DFT results

## GeSiTi2 (space group #10), neutral silicon vacancy, 24-atom supercell, referenced to the pure elements
MACE-MPA-0 (machine-learned potential) results
defect formation energy: 1.65 eV

## As2CdO6 (space group #162), neutral arsenic vacancy, 27-atom supercell, referenced to the pure elements
SevenNet-0 (machine-learned potential) results
defect formation energy: 10.88 eV

## GeSi3O8 (space group Cmmm), neutral O vacancy (site 2 of 3), 24-atom cell, from the pure elements
MACE-MPA-0 (machine-learned potential) results
defect formation energy: 5.81 eV

## Al4As5Ga2P (space group #156), neutral antisite gallium on the arsenic sublattice (site 4 of 5), 36-atom supercell, referenced to the pure elements
DFT (PBE) results
remark: doubtful: it includes the strain energy of another functional's geometry
defect formation energy: 3.05 eV

## AlGaIn2S6 (space group #146), neutral antisite gallium on the indium sublattice (site 1 of 2), 30-atom supercell, referenced to the pure elements
MACE-MPA-0 (machine-learned potential) results
defect formation energy: 0.17 eV

## zinc-blende InAs (space group F-43m), neutral As vacancy, 32-atom cell, As-rich
PET-OMat-S (machine-learned potential) results
defect formation energy: 2.19 eV

## GeSi3 (space group #156), neutral silicon vacancy (site 7 of 9), 36-atom host supercell, Si-rich regime
DFT (PBE) results
remark: doubtful: it includes the strain energy of another functional's geometry
defect formation energy: 3.13 eV

## Mo2SeTe3 (space group #156), neutral molybdenum vacancy (next to 3 Se and 3 Te), 24-atom supercell, referenced to the pure elements
SevenNet-0 (machine-learned potential) results
remark: doubtful: it includes the strain energy of another functional's geometry
defect formation energy: 2.25 eV

## zinc-blende GeSi (space group #216), neutral interstitial lithium atom, 54-atom host supercell, Si-rich regime
DFT (PBE) results
remark: doubtful: it includes the strain energy of another functional's geometry
defect formation energy: 0.39 eV

## Al2GaInO6 (space group #146), neutral antisite indium on the gallium sublattice, 40-atom supercell, referenced to the pure elements
WC results
remark: doubtful: it includes the strain energy of another functional's geometry
defect formation energy: 1.08 eV

## BiInO3 (space group #155), neutral antisite bismuth on the indium sublattice, 30-atom supercell, referenced to the pure elements
AM05 results
remark: doubtful: it includes the strain energy of another functional's geometry
defect formation energy: 0.92 eV

## Sc3AlN4 (space group I4/mmm), neutral N interstitial, 32-atom cell, from the pure elements
DFT (PBEsol) results
remark: doubtful: it includes the strain energy of another functional's geometry
defect formation energy: 2.25 eV

## rock-salt ZrN (space group Fm-3m), neutral Zr vacancy, 32-atom cell, Zr-rich
PET-MAD-S 1.6 (machine-learned potential) results
defect formation energy: 2.92 eV

## cubic Laves phase V2Zr, neutral antisite zirconium on the vanadium sublattice, 24-atom host supercell, Zr-rich regime
DFT (r2SCAN) results
defect formation energy: 0.68 eV

## FeB-type SiTi (space group #62), neutral interstitial carbon atom, 32-atom host supercell, Ti-rich regime
DFT (r2SCAN) results
defect formation energy: 1.69 eV

## GeO4Pb (space group #65), neutral oxygen vacancy (3-fold site), 24-atom supercell, referenced to the pure elements
DFT (r2SCAN) results
remark: doubtful: it includes the strain energy of another functional's geometry
defect formation energy: 2.18 eV